DFT results

| compound | space group | case | method | remark | result |
|---|---|---|---|---|---|
| HNMe2 adsorbed on chlorinated α-Al2O3(0001), with 5.1 terminal Cl and 5.1 bridging OH per nm² | - | coverage 0.73 per nm², intact | HSE06-D3//r2SCAN+rVV10 | not checked against measurements; distant slab atoms move, so it may depend on the cell's size; at best metastable, as a reacted form is lower in r2SCAN+rVV10 | ΔE_ads (negative means binding) -1.06 eV |
| 4H-carborundum | - | defect pair of a N-on-C substitution and a Be-on-Si substitution (N_C–Be_Si), lowest-energy configuration for each charge state | DFT-HSE06 | not checked against measurements | (-/0) acceptor level above the valence band 0.55 eV; pressure dependence of the (0/-1) level above E_V, d(E_T − E_V)/dP -2 meV/GPa; pressure coefficient of the energy separation from the (0/-1) level up to the CBM 4 meV/GPa |
| a-As₂Se₃ | - | one HF molecule, lowest-energy site in one cell, centered 3.04 Å from the nearest atom of the pristine glass, shortest contact H–Se 2.23 Å | rev-vdW-DF2 on r2SCAN+rVV10 geometries | not checked against measurements; a learned potential made the glass | solution energy E_sol (gas-phase reference, negative = bound) -0.51 eV |
| Al_5/1T-SnS₂ (monolayer) | - | best structure from the search, no reaction with the substrate | r2SCAN+rVV10 | this method missed its lab check; a larger cell may hold a lower, longer shape; rests on an intact structure that is metastable against reacting with the surface | E_f/atom, referenced to the bulk metal 0.93 eV; energy released per atom on forming the adsorbed cluster from free gas-phase atoms (positive if exothermic) 2.81 eV; energy required to break up into separate 3- and 2-atom clusters on the surface 0.73 eV |
| zinc monoxide | - | Pt-on-Zn substitution (Pt_Zn), lowest-energy configuration for each charge state | DFT-r2SCAN | the spin is unsure; not checked against measurements | ΔV_rel (q = +2, E_F = E_V) 13.5 Å³; V_rel (q = +2, E_F = CBM) 16.8 Å³; biaxial strain coefficient of the formation energy ((001) plane, tensile strain positive) in charge state +2, Fermi energy at the valence-band maximum -216 meV/%; slope of defect formation energy vs. tensile strain, uniaxial stress along [100], charge +2, Fermi level at the valence band edge -57 meV/% |
| Cl-doped amorphous Ga-Zn-O (one Cl_O, Ga:Zn = 1:2) | - | average over sites | HSE06 (relaxed in HSE06) + transition-state theory with r2SCAN prefactors | a learned potential made the glass; not checked against measurements; a lower hop is often missed; one hop doesn't show how mobile it is | log10 Γ for the lowest-barrier hop of Cl to another site, Γ in s⁻¹, q = +1, 100 °C -11.5; log10 Γ for the lowest-barrier hop of Cl to another site, Γ in s⁻¹, q = +1, 250 °C -4.4; log10 Γ for the lowest-barrier hop of Cl to another site, Γ in s⁻¹, q = +1, 400 °C -0.4 |
| the reaction SiF* → F* + Si* on Pt(111) | - | - | harmonic transition-state theory on optB88-vdW//rev-vdW-DF2 | the same calculation in rev-vdW-DF2 missed its lab check on barriers; the saddle has no imaginary mode on a rigid slab | log10 of the forward rate coefficient in s⁻¹ at 200 °C -12.4; log10 of the forward rate coefficient in s⁻¹ at 300 °C -7.8; log10 of the forward rate coefficient in s⁻¹ at 400 °C -4.6; log10 of the backward rate constant in site⁻¹ s⁻¹ at 300 °C and unit coverages 13.1 |
| hydrogen interstitial (H_i) in amorphous In₂O₃ | - | - | HISS + transition-state theory with r2SCAN prefactors | a learned potential made the glass; the activation energy is too high, to judge by measurements | inter-sample standard deviation of the diffusivity activation energy, charge state +1, between 100 and 400 °C 0.16 eV |
| Mg1 Se2 Zn1 | P4̄m2 | I-on-Se substitution (I_Se), ordered phase of the alloy | r2SCAN+rVV10 with HSE06 band edges | this method missed its lab check | most positive thermodynamically stable charge state 1 e; lowest stable defect charge state 0.00 e |
| quartz (silicon(IV) oxide) | P3₂21 | defect pair of a P-on-Si substitution and a C-on-O substitution (P_Si–C_O), M_tot = 1 μ_B at q = 0, M_tot = 0 μ_B at q = -1 | DD-r2SCAN | such values missed their lab check | PL FWHM (0 K, electron capture, initial charge 0) 0.69 eV; photoluminescence linewidth at 0 K for recombination of a valence-band hole with the defect in charge state -1 0.70 eV |
| Cl* on Ni-terminated delta-Ni₂Si(100), axes b < a < c, pre-covered by 2.9 CH₂CHCH₂*/nm² | - | 1.05 nm² of surface per periodic cell | RPBE//rev-vdW-DF2 | the same calculation in rev-vdW-DF2 missed its lab check on clean surfaces | binding energy to the surface (negative if bound) -2.69 eV; adsorption energy penalty vs. the clean surface (positive = weaker binding) 0.39 eV |
| a shorted capacitor of polar (Pca21) ZrO2 (111) between Ru(0001) electrodes | - | 6 cation planes thick, hcp Ru strained to fit the film, abrupt single-domain model, polarization counted from cubic fluorite, with 1/2 F added for each outermost cation at its top interface, polarized away from the top interface | RPBE on r2SCAN+rVV10 geometries | not checked against measurements | n-type Schottky barrier shift at the top interface with respect to the stoichiometric case 0.04 eV |
| Si(111), with one H on each top Si atom, then modified (added HF: 1.7 per nm²) | - | recoil ejection of Si from the surface, kick along the outward normal to the Si atom and not to its ligands, which has 1 Si-Si, 2 Si-F and 1 Si-H bonds to the surface or its ligands and lies 0.65 Å below the highest atom, 1.15 nm² cell at 0 K, one trajectory after a recoil of 5.19 eV, the departing fragment being the kicked atoms with any ligands that hung on them, less any that have broken away | r2SCAN molecular dynamics | may be off, as the trajectory didn't conserve energy well | out-of-plane kinetic energy of the departing fragment at 21.96 fs 1.45 eV; out-of-plane kinetic energy of the departing fragment at 49.67 fs 1.01 eV; out-of-plane kinetic energy of the departing fragment at 81.43 fs 0.74 eV; out-of-plane kinetic energy of the departing fragment at 118 fs 0.52 eV |
| rutile TiO2 with 2 La for Ti and 1 W for Ti in 16 formula units | - | lowest arrangement found, stress-free, space group P1, the ideal rutile cell's axes a ≤ b, single domain at 0 K and fixed strain | DFT (LDA) | the same calculation in r2SCAN+rVV10 missed its lab check; the rutile cell is partly reconstructed; the rutile cell can't hold a distortion that may lower it; the cell is polar, so this may be a frozen ferroelectric's response; undoped rutile TiO2 comes out much too soft | lowest principal static dielectric constant 29.8; second-largest principal static dielectric constant 57.4; static dielectric constant κ along the highest-permittivity principal axis 69.4 |
| hafnium dioxide | Pca2₁ | defect pair of a C-on-O substitution and a C-on-O substitution (C_O–C_O), charge +1, at a 4-fold site of O, C1 symmetry, atom: the other of the defect's two C, with 1 C, 4 Hf and 4 O as neighbours | DFT-r2SCAN | - | Einstein frequency along the stiffest axis (all other atoms fixed) 1141 cm⁻¹; ν̃_E (intermediate-stiffness axis, all other atoms fixed) 614 cm⁻¹; Einstein wavenumber along the softest principal axis (all other atoms fixed) 372 cm⁻¹ |
| initially bare amorphous InGaZnO4, then modified (O replaced by 2 Br: 3.4 per nm²) | - | recoil ejection of InBr from the surface, kick along the outward normal to the group InBr as a whole, which has 3 In-O and 2 In-Br bonds to the surface and whose In lies 1.86 Å below the highest atom, 1.16 nm² cell at 0 K, one trajectory after a recoil of 8.879 eV | r2SCAN molecular dynamics | a learned potential made the glass | ΔE_pot at 20.04 fs 1.07 eV; ΔE_pot at 38.04 fs 2.27 eV; ΔE_pot at 59.04 fs 3.38 eV; ΔE_pot at 86.04 fs 4.35 eV; ΔE_pot at 116.04 fs 5.18 eV; ΔE_pot at 152.04 fs 5.76 eV |